According to DFT-r2SCAN, Al₂CaGa₄ (space group Cmcm, no. 63) has an unscreened Drude plasma energy of 4.75 eV, a lowest principal unscreened plasma frequency of 2.61 eV, a lowest bulk plasmon energy of 13.80 eV, a solar absorptance of an opaque sample of 38 %, a visible light transmittance of a 10 nm film of 11 % and a spectral width of the hyperbolic regime of 0.20 eV. According to DFT-r2SCAN, Au₅Cu₅In₂ (space group C2/m, no. 12) has an unscreened Drude plasma energy of 7.14 eV, a lowest principal unscreened plasma frequency of 6.85 eV, a localized surface plasmon resonance quality factor −ε_1/ε_2 at 633 nm of 1.4, a solar absorptance of an opaque sample of 23 %, a visible light transmittance of a 10 nm film of 37 % and a spectral width of the hyperbolic regime of 0.00 eV. According to DFT-r2SCAN, ordered CuTe₀.₅Se₀.₅ (space group R3m, no. 160) has an unscreened Drude plasma energy of 5.33 eV, a lowest principal unscreened plasma frequency of 4.96 eV, a lowest bulk plasmon energy of 2.54 eV, a width Δ(ħω) of the transparency band above the plasmon of 0.00 eV, a localized surface plasmon resonance quality factor −ε_1/ε_2 at 633 nm of 3.2 and a solar absorptance of an opaque sample of 29 %. At the DFT-r2SCAN level, Pd6ZnAl (space group Cmmm) shows an unscreened Drude plasma energy of 4.14 eV, a lowest principal unscreened plasma frequency of 3.77 eV, a localized surface plasmon resonance quality factor −ε_1/ε_2 at 633 nm of 0.13, a solar absorptance of an opaque sample of 36 %, a visible light transmittance of a 10 nm film of 22 % and a spectral width of the hyperbolic regime of 0.00 eV. At the DFT-r2SCAN level, AlFeIrNb (space group F4̄3m, no. 216) shows an unscreened Drude plasma energy of 2.60 eV, a lowest bulk plasmon energy of 19.19 eV, a solar absorptance of an opaque sample of 48 %, a visible light transmittance of a 10 nm film of 20 % and an average imaginary part of the interband relative permittivity (800–2500 nm) of 30. According to DFT-r2SCAN, Ti4CoGe (space group P4/mcc) has an unscreened Drude plasma energy of 2.08 eV, a lowest principal unscreened plasma frequency of 1.97 eV, a lowest bulk plasmon energy of 17.41 eV, a solar absorptance of an opaque sample of 44 %, a visible light transmittance of a 10 nm film of 23 % and a spectral width of the hyperbolic regime of 0.00 eV. At the DFT-r2SCAN level, Ag₂CuZn₈ (space group C2/m, no. 12) shows an unscreened Drude plasma energy of 8.24 eV, a lowest principal unscreened plasma frequency of 7.41 eV, a lowest bulk plasmon energy of 11.32 eV, a localized surface plasmon resonance quality factor −ε_1/ε_2 at 633 nm of 1.1, a solar absorptance of an opaque sample of 20 % and a visible light transmittance of a 10 nm film of 17 %. At the DFT-r2SCAN level, MgNiSb (space group Pnma) shows an unscreened Drude plasma energy of 4.14 eV, a lowest principal unscreened plasma frequency of 3.85 eV, a lowest bulk plasmon energy of 15.09 eV, a solar absorptance of an opaque sample of 51 %, a visible light transmittance of a 10 nm film of 29 % and a spectral width of the hyperbolic regime of 0.00 eV. At the DFT-r2SCAN level, ScCoC (space group C2/m) shows an unscreened Drude plasma energy of 3.32 eV, a lowest principal unscreened plasma frequency of 2.26 eV, a lowest bulk plasmon energy of 10.64 eV, a solar absorptance of an opaque sample of 47 %, a visible light transmittance of a 10 nm film of 25 % and a spectral width of the hyperbolic regime of 0.00 eV. At the DFT-r2SCAN level, Mg₃Sb (space group Pm3̄m, no. 221) shows an unscreened Drude plasma energy of 6.63 eV, a lowest bulk plasmon energy of 13.05 eV, a localized surface plasmon resonance quality factor −ε_1/ε_2 at 633 nm of 1.0, a solar absorptance of an opaque sample of 31 %, a visible light transmittance of a 10 nm film of 29 % and an average imaginary part of the interband relative permittivity (800–2500 nm) of 34. At the DFT-r2SCAN level, Cu₂InY (space group P6₃/mmc, no. 194) shows an unscreened Drude plasma energy of 4.68 eV, a lowest principal unscreened plasma frequency of 4.27 eV, a lowest bulk plasmon energy of 12.65 eV, a solar absorptance of an opaque sample of 43 %, a visible light transmittance of a 10 nm film of 34 % and a spectral width of the hyperbolic regime of 0.00 eV. At the DFT-r2SCAN level, CaIr₂TaZr (space group I4̄m2, no. 119) shows an unscreened Drude plasma energy of 3.52 eV, a lowest principal unscreened plasma frequency of 3.42 eV, a lowest bulk plasmon energy of 14.04 eV, a solar absorptance of an opaque sample of 52 %, a visible light transmittance of a 10 nm film of 38 % and a spectral width of the hyperbolic regime of 0.00 eV. According to DFT-r2SCAN, CaScMg2Au4 (space group R-3m) has an unscreened Drude plasma energy of 5.70 eV, a lowest principal unscreened plasma frequency of 5.08 eV, a lowest bulk plasmon energy of 11.22 eV, a localized surface plasmon resonance quality factor −ε_1/ε_2 at 633 nm of 1.5, a solar absorptance of an opaque sample of 24 % and a visible light transmittance of a 10 nm film of 44 %. According to DFT-r2SCAN, Ag₃BaGa₂ (space group C2/m, no. 12) has an unscreened Drude plasma energy of 3.76 eV, a lowest principal unscreened plasma frequency of 2.89 eV, a lowest bulk plasmon energy of 8.73 eV, a localized surface plasmon resonance quality factor −ε_1/ε_2 at 633 nm of 0.94, a solar absorptance of an opaque sample of 32 % and a visible light transmittance of a 10 nm film of 37 %. At the DFT-r2SCAN level, Th2BeC2 (space group I4/mmm) shows an unscreened Drude plasma energy of 5.24 eV, a lowest principal unscreened plasma frequency of 4.65 eV, a lowest bulk plasmon energy of 15.09 eV, a localized surface plasmon resonance quality factor −ε_1/ε_2 at 633 nm of 0.16, a solar absorptance of an opaque sample of 50 % and a visible light transmittance of a 10 nm film of 46 %. At the DFT-r2SCAN level, Ag₄Pt (space group C2/m, no. 12) shows an unscreened Drude plasma energy of 6.91 eV, a lowest principal unscreened plasma frequency of 6.52 eV, a localized surface plasmon resonance quality factor −ε_1/ε_2 at 633 nm of 0.77, a solar absorptance of an opaque sample of 29 %, a visible light transmittance of a 10 nm film of 35 % and a spectral width of the hyperbolic regime of 0.00 eV. According to DFT-r2SCAN, Ca₂NiPd₃Sn₄ (space group P4̄m2, no. 115) has an unscreened Drude plasma energy of 5.03 eV, a lowest principal unscreened plasma frequency of 3.29 eV, a lowest bulk plasmon energy of 12.68 eV, a localized surface plasmon resonance quality factor −ε_1/ε_2 at 633 nm of 0.90, a solar absorptance of an opaque sample of 33 % and a visible light transmittance of a 10 nm film of 40 %. At the DFT-r2SCAN level, Mo2Rh5Pt (space group Amm2) shows an unscreened Drude plasma energy of 4.15 eV, a lowest principal unscreened plasma frequency of 3.96 eV, a lowest bulk plasmon energy of 10.04 eV, a solar absorptance of an opaque sample of 32 %, a visible light transmittance of a 10 nm film of 6 % and a spectral width of the hyperbolic regime of 0.00 eV. At the DFT-r2SCAN level, Al₄MgRh (space group Pmma, no. 51) shows an unscreened Drude plasma energy of 4.48 eV, a lowest principal unscreened plasma frequency of 3.51 eV, a lowest bulk plasmon energy of 16.40 eV, a solar absorptance of an opaque sample of 38 %, a visible light transmittance of a 10 nm film of 12 % and a spectral width of the hyperbolic regime of 0.00 eV. At the DFT-r2SCAN level, Ti5CoNi4 (space group P4/mmm) shows an unscreened Drude plasma energy of 4.44 eV, a lowest principal unscreened plasma frequency of 2.80 eV, a lowest bulk plasmon energy of 15.46 eV, a solar absorptance of an opaque sample of 44 %, a visible light transmittance of a 10 nm film of 31 % and a spectral width of the hyperbolic regime of 0.00 eV. At the DFT-r2SCAN level, OP₃S₃Sc₈ (space group R3̄m, no. 166) shows an unscreened Drude plasma energy of 2.73 eV, a lowest principal unscreened plasma frequency of 2.46 eV, a lowest bulk plasmon energy of 17.89 eV, a localized surface plasmon resonance quality factor −ε_1/ε_2 at 633 nm of 0.06, a solar absorptance of an opaque sample of 52 % and a visible light transmittance of a 10 nm film of 53 %. At the DFT-r2SCAN level, AlAuCu₂S₄ (space group I4̄2m, no. 121) shows an unscreened Drude plasma energy of 2.83 eV, a lowest principal unscreened plasma frequency of 2.74 eV, a lowest bulk plasmon energy of 1.96 eV, a width Δ(ħω) of the transparency band above the plasmon of 1.65 eV, a solar absorptance of an opaque sample of 55 % and a visible light transmittance of a 10 nm film of 92 %. At the DFT-r2SCAN level, LaPt3P (space group I4mm) shows an unscreened Drude plasma energy of 3.70 eV, a lowest principal unscreened plasma frequency of 3.59 eV, a lowest bulk plasmon energy of 14.46 eV, a localized surface plasmon resonance quality factor −ε_1/ε_2 at 633 nm of 0.08, a solar absorptance of an opaque sample of 46 % and a visible light transmittance of a 10 nm film of 35 %. At the DFT-r2SCAN level, B₃Rh₂Sc (space group Cmcm, no. 63) shows an unscreened Drude plasma energy of 3.56 eV, a lowest principal unscreened plasma frequency of 1.74 eV, a lowest bulk plasmon energy of 21.12 eV, a solar absorptance of an opaque sample of 46 %, a visible light transmittance of a 10 nm film of 22 % and a spectral width of the hyperbolic regime of 0.00 eV.